First-principles data

GeSc2Se2Te2, freestanding sheet | rev-vdW-DF2 | unit-cell edge length a: 3.964 Å | mean NN distance: 2.720 Å | separation of the outermost nuclei along the surface normal: 10.85 Å
trigonal magnesium arsenide | DFT-PBEsol | unit-cell edge length a: 4.261 Å | c: 6.683 Å | density ρ: 3.520 g/cc | mean NN distance: 2.665 Å | average bond length from As to its 7 closest atoms: 2.753 Å [observed: a = 4.26, c = 6.738 Å (hexagonal high-temperature modification); Mg3As2 (Mn2O3 type, Ia-3): density = 3.148 g/cm³]
3R-tungsten disulphide (R3m, No. 160) | PBE+D3(BJ) | unit-cell edge length a: 3.157 Å | c: 18.11 Å | density ρ: 7.904 g/cc | mean NN distance: 2.407 Å | average bond length from S to its 3 closest atoms: 2.407 Å [observed: a = 3.158, c = 18.49 Å (3R), density = 7.73 g/cm³ (3R)]
Pt3PdSi4 (Pm, No. 6) | DFT-PBEsol | unit-cell edge length a: 5.558 Å | b lattice parameter: 3.578 Å | c: 5.955 Å | density ρ: 11.27 g/cc | mean NN distance: 2.422 Å | angle between the a and c axes of the conventional cell: 90.11 °
cubic Ag2O (Pn-3m) | DFT-r2SCAN | unit-cell edge length a: 4.754 Å | density ρ: 7.164 g/cc | mean NN distance: 2.058 Å | average bond length from Ag to its 2 closest atoms: 2.058 Å [observed: a = 4.72 Å (cuprite), density = 7.14 g/cm³ (298 K)]
PtS2 (platinum(IV) sulfide), freestanding sheet, parallel-stacked bilayer, S on top of Pt | PBE+D3(BJ) | unit-cell edge length a: 3.537 Å | mean NN distance: 2.388 Å | separation of the outermost nuclei along the surface normal: 7.851 Å | interlayer separation d (center to center): 5.370 Å
CrSe2 (chromium diselenide), freestanding sheet, bilayer, parallel stacking, Se above subsurface Se | rVV10 | unit-cell edge length a: 3.507 Å | mean NN distance: 2.511 Å | separation of the outermost nuclei along the surface normal: 8.835 Å | interlayer separation d (center to center): 5.855 Å
WSTe, freestanding sheet | PBE+D3(BJ) | unit-cell edge length a: 3.324 Å | mean NN distance: 2.524 Å | separation of the outermost nuclei along the surface normal: 3.407 Å